Simulation summary

r²SCAN with a full core hole gives the mean spectrum of 8 random O atoms in amorphous InGaZnO4 of low density (5.53 g/cm³) (defect-free, quenched sample 3, 1 eV broadening, energy scale calibrated to ZnO's measured peak) (remark: such values missed their lab check; a learned potential made the glass) a photon energy at which the O K-edge absorption cross section first reaches 0.25 Mb of 532.03 eV, a centre of gravity of the oxygen K-edge X-ray absorption spectrum over 528–548 eV of 538.52 eV, an O K-edge XAS peak position (1st of 2 peaks) of 534.7 eV and a photon energy of O K-edge absorption peak 2 of 2 of 538.7 eV.
LAK with a full core hole on r²SCAN geometries gives an O atom (neighbours Ga at 1.91 Å (which has 5 O), Zn at 1.98 Å (4 O), Zn at 2.06 Å (5 O), In at 2.08 Å (6 O); 3.38 Å from the defect) at an O vacancy (charge 0; the missing O was bonded to 2 In and 1 Zn; nearest metals In at 1.7 Å, Zn at 1.8 Å, In at 1.9 Å, In at 3.3 Å and Zn at 3.3 Å) in In-Ga-Zn oxide (amorphous, 3:1:1 metal atomic ratio) (convolved with a 1 eV broadening function, energies calibrated on the observed peak of ZnO) (remark: such values missed their lab check; a learned potential made the glass; it may ionize in a larger cell; includes a lasting rearrangement of the glass) a photon energy at which the O K-edge absorption cross section first reaches 0.25 Mb of 532.46 eV, a centre of gravity of the oxygen K-edge X-ray absorption spectrum over 528–548 eV of 538.67 eV, an O K-edge XAS peak position (1st of 2 peaks) of 535.4 eV and a photon energy of O K-edge absorption peak 2 of 2 of 537.3 eV.
r²SCAN with a full core hole predicts that an O atom (neighbours In at 2.08 Å (which has 6 O), In at 2.14 Å (5 O), In at 2.15 Å (5 O), In at 2.63 Å (5 O); 2.65 Å from the defect) at an O vacancy (charge 0; the missing O was bonded to 3 In; nearest metals In at 1.8 Å, In at 1.8 Å, In at 2.1 Å, Ga at 3.6 Å and Zn at 3.7 Å) in amorphous In-Ga-Zn oxide (In:Ga:Zn = 3:1:2) (1 eV broadening, energy scale calibrated to ZnO's measured peak) (remark: such values missed their lab check; a learned potential made the glass) has a photon energy at which the O K-edge absorption cross section first reaches 0.25 Mb of 531.10 eV, a centre of gravity of the oxygen K-edge X-ray absorption spectrum over 528–548 eV of 538.20 eV, an O K-edge XAS peak position (1st of 2 peaks) of 533.0 eV and a photon energy of O K-edge absorption peak 2 of 2 of 535.9 eV.
r²SCAN with a full core hole gives an O atom (of a hydroxyl; neighbours In at 2.10 Å (which has 4 O), In at 2.26 Å (6 O); H at 0.979 Å; 0.98 Å from the defect) at interstitial H (charge +1; as a hydroxyl; nearest metals Zn at 2.5 Å, Zn at 2.6 Å, In at 2.6 Å, In at 2.6 Å and In at 2.8 Å) in In-Ga-Zn oxide (amorphous, 5:1:6 metal atomic ratio) (convolved with a 1 eV broadening function, energies calibrated on the observed peak of ZnO) (remark: such values missed their lab check; a learned potential made the glass) a photon energy at which the O K-edge absorption cross section first reaches 0.25 Mb of 532.83 eV, a centre of gravity of the oxygen K-edge X-ray absorption spectrum over 528–548 eV of 539.06 eV, an O K-edge XAS peak position (1st of 2 peaks) of 537.3 eV and a photon energy of O K-edge absorption peak 2 of 2 of 543.0 eV.
r²SCAN with half a core hole gives an O atom (of a hydroxyl; neighbours Zn at 1.96 Å (which has 4 O), In at 2.13 Å (5 O); H at 0.979 Å; 0.98 Å from the defect) at interstitial H (charge +1; as a hydroxyl; nearest metals Zn at 2.3 Å, In at 2.5 Å, Zn at 2.6 Å, In at 2.7 Å and Zn at 3.2 Å) in In-Ga-Zn oxide (amorphous, 1:1:2 metal atomic ratio) (convolved with a 1 eV broadening function, energies calibrated on the observed peak of ZnO) (remark: such values missed their lab check; a learned potential made the glass) a photon energy at which the O K-edge absorption cross section first reaches 0.25 Mb of 533.02 eV, a centre of gravity of the oxygen K-edge X-ray absorption spectrum over 528–548 eV of 540.06 eV and an E<sub>peak</sub> of the O K-edge absorption (single peak) of 539.4 eV.
LAK with a full core hole on r²SCAN geometries predicts that an O atom (of a hydroxyl; neighbours Ga at 1.89 Å (which has 4 O), Zn at 2.00 Å (4 O); H at 0.969 Å; 0.97 Å from the defect) at interstitial H (charge +1; as a hydroxyl; nearest metals Ga at 2.4 Å, Zn at 2.4 Å, Ga at 2.6 Å, In at 2.9 Å and Ga at 3.1 Å) in In-Ga-Zn oxide (amorphous, 1:3:6 metal atomic ratio) (convolved with a 1 eV broadening function, energies calibrated on the observed peak of ZnO) (remark: such values missed their lab check; a learned potential made the glass) has a photon energy at which the O K-edge absorption cross section first reaches 0.25 Mb of 533.86 eV, a centre of gravity of the oxygen K-edge X-ray absorption spectrum over 528–548 eV of 539.41 eV, an O K-edge XAS peak position (1st of 2 peaks) of 536.4 eV and a photon energy of O K-edge absorption peak 2 of 2 of 539.6 eV.
LAK with a full core hole on r²SCAN geometries gives an O atom (neighbours Ga at 1.89 Å (which has 4 O), In at 2.11 Å (6 O), Zn at 2.14 Å (4 O), In at 2.25 Å (6 O); 3.95 Å from the defect) at an O vacancy (charge +2; the missing O was bonded to 2 In, 1 Ga and 1 Zn; nearest metals Zn at 2.2 Å, Ga at 2.4 Å, In at 2.4 Å, In at 2.6 Å and Zn at 3.5 Å) in In-Ga-Zn oxide (amorphous, 2:1:1 metal atomic ratio) (convolved with a 1 eV broadening function, energies calibrated on the observed peak of ZnO) (remark: such values missed their lab check; a learned potential made the glass) a photon energy at which the O K-edge absorption cross section first reaches 0.25 Mb of 532.05 eV, a centre of gravity of the oxygen K-edge X-ray absorption spectrum over 528–548 eV of 538.39 eV, an O K-edge XAS peak position (1st of 4 peaks) of 533.9 eV, a photon energy of O K-edge absorption peak 2 of 4 of 535.5 eV, an O K-edge absorption peak energy (3rd of 4 peaks) of 537.8 eV and a location of the 4th of 4 maxima in the O K-edge absorption cross-section of 542.3 eV.
r²SCAN with half a core hole gives an O atom (neighbours Ga at 1.86 Å (which has 4 O), Ga at 1.90 Å (4 O), Ga at 1.92 Å (4 O); 2.61 Å from the defect) at an O vacancy (charge 0; the missing O was bonded to 2 In and 1 Ga; nearest metals In at 1.6 Å, In at 1.8 Å, Ga at 2.2 Å, Ga at 3.6 Å and Ga at 3.7 Å) in amorphous In-Ga mixed oxide with a molar In-to-Ga ratio of 1:1 (convolved with a 1 eV broadening function, energies calibrated on the observed peak of ZnO) (remark: such values missed their lab check; a learned potential made the glass) a photon energy at which the O K-edge absorption cross section first reaches 0.25 Mb of 533.45 eV, a centre of gravity of the oxygen K-edge X-ray absorption spectrum over 528–548 eV of 538.99 eV, an O K-edge XAS peak position (1st of 2 peaks) of 537.5 eV and a photon energy of O K-edge absorption peak 2 of 2 of 543.1 eV.
r²SCAN with half a core hole predicts that an O atom (neighbours Ga at 1.82 Å (which has 4 O), In at 2.08 Å (5 O), In at 2.13 Å (5 O)) in amorphous In-Ga mixed oxide with a molar In-to-Ga ratio of 3:1 (sample 3, generated by quenching, no defect introduced, smeared by 1 eV, energy axis anchored to the peak position measured for ZnO) (remark: such values missed their lab check; a learned potential made the glass) has a photon energy at which the O K-edge absorption cross section first reaches 0.25 Mb of 531.51 eV, a centre of gravity of the oxygen K-edge X-ray absorption spectrum over 528–548 eV of 538.83 eV, an O K-edge XAS peak position (1st of 3 peaks) of 533.1 eV, a photon energy of O K-edge absorption peak 2 of 3 of 534.7 eV and an O K-edge absorption peak energy (3rd of 3 peaks) of 540.1 eV.
LAK with a full core hole on r²SCAN geometries gives an O atom (of a hydroxyl; neighbours Zn at 2.03 Å (which has 4 O), In at 2.36 Å (6 O), In at 2.39 Å (6 O); H at 0.969 Å; 0.97 Å from the defect) at interstitial H (charge +1; as a hydroxyl; nearest metals Zn at 2.4 Å, In at 2.7 Å, Ga at 2.8 Å, In at 2.8 Å and Zn at 3.0 Å) in amorphous In-Ga-Zn oxide (In:Ga:Zn = 5:1:3) (1 eV broadening, energy scale calibrated to ZnO's measured peak) (remark: such values missed their lab check; a learned potential made the glass) a photon energy at which the O K-edge absorption cross section first reaches 0.25 Mb of 533.29 eV, a centre of gravity of the oxygen K-edge X-ray absorption spectrum over 528–548 eV of 538.80 eV, an O K-edge XAS peak position (1st of 2 peaks) of 535.3 eV and a photon energy of O K-edge absorption peak 2 of 2 of 540.0 eV.
LAK with a full core hole on r²SCAN geometries predicts that an O atom (neighbours Ga at 1.87 Å (which has 5 O), Ga at 1.88 Å (5 O), Zn at 2.01 Å (5 O)) in In-Ga-Zn oxide (amorphous, 1:2:1 metal atomic ratio) (sample 1, generated by quenching, no defect introduced, smeared by 1 eV, energy axis anchored to the peak position measured for ZnO) (remark: such values missed their lab check; a learned potential made the glass) has a photon energy at which the O K-edge absorption cross section first reaches 0.25 Mb of 531.74 eV, a centre of gravity of the oxygen K-edge X-ray absorption spectrum over 528–548 eV of 539.12 eV, an O K-edge XAS peak position (1st of 5 peaks) of 533.7 eV, a photon energy of O K-edge absorption peak 2 of 5 of 536.5 eV, an O K-edge absorption peak energy (3rd of 5 peaks) of 539.3 eV and a location of the 4th of 5 maxima in the O K-edge absorption cross-section of 543.2 eV.